With DFT-PBEsol, we obtain for LiLaCu4Ge4 (P4mm) a D(E) averaged from about 0.2 eV below to about 0.2 eV above E_F of 0.431 states/eV per atom. With DFT (LDA), we obtain for NiCuAl4 (P4/mmm) (on the lattice of PtCuAl4) a D(E) averaged from about 0.2 eV below to about 0.2 eV above E_F of 0.353 states/eV per atom. With DFT-PBE, we obtain for CsCl-type LaZn (-1% isotropic strain within the (111) plane) a D(E) averaged from about 0.2 eV below to about 0.2 eV above E_F of 1.054 states/eV per atom, an average Fermi velocity of 4.080 10⁵ m/s, an energy difference ΔE with respect to the unstrained lattice of 1.910 meV/atom and an average of the two in-plane principal stresses (tension taken as positive) of -1.092 GPa. With PW91, we obtain for Ta7W (Im-3m) (+4.5% isotropic strain within the (001) plane) a D(E) averaged from about 0.2 eV below to about 0.2 eV above E_F of 1.170 states/eV per atom. With DFT-r2SCAN, we obtain for CrMnSeTe (P3m1) (lattice parameters set to CrFeSeTe values) a D(E) averaged from about 0.2 eV below to about 0.2 eV above E_F of 0.357 states/eV per atom, an average Fermi velocity of 3.365 10⁵ m/s, a spin polarisation near the Fermi level of 2.35 % and a highest spin moment of any atom of 3.756 μ_B. With DFT-PBE, we obtain for PdGeAs (F-43m) (on the lattice of NiGeAs) a D(E) averaged from about 0.2 eV below to about 0.2 eV above E_F of 0.503 states/eV per atom and an average Fermi velocity of 7.286 10⁵ m/s. Calculations on ZnSiSb2 (R3m) (lattice parameters set to ZnSiBi2 values) with SCAN yield a D(E) averaged from about 0.2 eV below to about 0.2 eV above E_F of 0.238 states/eV per atom and an average Fermi velocity of 4.112 10⁵ m/s. With AM05, we obtain for AlRhCu2 (P2/m) (on the lattice of AlAgCu2) a D(E) averaged from about 0.2 eV below to about 0.2 eV above E_F of 0.500 states/eV per atom and an average Fermi velocity of 4.502 10⁵ m/s. Calculations on Cu2Zn (I4/mmm) (lattice parameters set to Ag2Zn values) with DFT-PBEsol yield a D(E) averaged from about 0.2 eV below to about 0.2 eV above E_F of 0.337 states/eV per atom and an average Fermi velocity of 10.10 10⁵ m/s. Calculations on TiNbAlC (P-3m1) (+3.6% uniaxial strain along [0001], other dimensions held) with DFT-r2SCAN yield a D(E) averaged from about 0.2 eV below to about 0.2 eV above E_F of 0.287 states/eV per atom, an energy difference ΔE with respect to the unstrained lattice of 16.16 meV/atom and a uniaxial stress (tension positive) of 9.921 GPa. Calculations on MoAg (Cmmm) ([001] axis strained uniaxially by +1%) with DFT-PBE yield a D(E) averaged from about 0.2 eV below to about 0.2 eV above E_F of 0.685 states/eV per atom and an average Fermi velocity of 5.609 10⁵ m/s. With DFT-PBE, we obtain for WNbS2Se2 (P3m1) a D(E) averaged from about 0.2 eV below to about 0.2 eV above E_F of 0.463 states/eV per atom. Calculations on Hf2TiSe4Te2 (P3m1) (+1.6% isotropic strain within the (0001) plane) with rev-vdW-DF2 (remark: doubtful) yield a D(E) averaged from about 0.2 eV below to about 0.2 eV above E_F of 0.186 states/eV per atom. Calculations on HfTi2Nb2N5 (R3m) ([11-20] axis strained uniaxially by -1%) with DFT-PBEsol yield a D(E) averaged from about 0.2 eV below to about 0.2 eV above E_F of 0.365 states/eV per atom, an energy difference ΔE with respect to the unstrained lattice of 1.408 meV/atom and a uniaxial stress (tension positive) of -4.174 GPa. Calculations on MoW2N3 (I4/mmm) (pressurized to 6 GPa) with DFT-PBE yield a D(E) averaged from about 0.2 eV below to about 0.2 eV above E_F of 0.306 states/eV per atom. Calculations on HfMoN2 (P-6m2) with DFT-r2SCAN yield a D(E) averaged from about 0.2 eV below to about 0.2 eV above E_F of 0.565 states/eV per atom and an average Fermi velocity of 2.806 10⁵ m/s. With PBE+D3(BJ), we obtain for TaMoS2Te2 (P3m1) a D(E) averaged from about 0.2 eV below to about 0.2 eV above E_F of 0.612 states/eV per atom. Calculations on Ru2Cu (Fm-3m) (lattice parameters set to Al2Cu values) with DFT-r2SCAN yield a D(E) averaged from about 0.2 eV below to about 0.2 eV above E_F of 1.673 states/eV per atom and an average Fermi velocity of 3.299 10⁵ m/s. With DFT-PBE, we obtain for Cu2Co3 (P-3m1) (lattice parameters set to Cu2Al3 values) a D(E) averaged from about 0.2 eV below to about 0.2 eV above E_F of 1.506 states/eV per atom, a spin polarisation near the Fermi level of -77.86 %, a highest spin moment of any atom of 1.875 μ_B, a Drude plasma energy ħω_p averaged over directions of 4.931 eV, a bare in-plane plasma frequency ω_p,ab of 4.956 eV and a c-axis Drude plasma frequency of 4.881 eV. Calculations on YHf2Zr (Pmm2) with revPBE yield a D(E) averaged from about 0.2 eV below to about 0.2 eV above E_F of 0.865 states/eV per atom and an average Fermi velocity of 2.686 10⁵ m/s. Calculations on LiZrZn2 (Fm-3m) (at 2 GPa) with DFT-PBEsol yield a D(E) averaged from about 0.2 eV below to about 0.2 eV above E_F of 0.428 states/eV per atom and an average Fermi velocity of 5.640 10⁵ m/s. Calculations on SnGe4 (I-4m2) (shear strain of +0.75% between the [100] and [001] directions) with DFT-PBE yield a D(E) averaged from about 0.2 eV below to about 0.2 eV above E_F of 0.066 states/eV per atom, an energy difference ΔE with respect to the unstrained lattice of 0.176 meV/atom and a τ of 0.302 GPa. Calculations on In2Ga2PBi3 (Pmm2) with PBE+D3(BJ) yield a D(E) averaged from about 0.2 eV below to about 0.2 eV above E_F of 0.093 states/eV per atom. Calculations on Ni2STe (R3m) with DFT-PBEsol yield a D(E) averaged from about 0.2 eV below to about 0.2 eV above E_F of 0.586 states/eV per atom and an average Fermi velocity of 5.103 10⁵ m/s.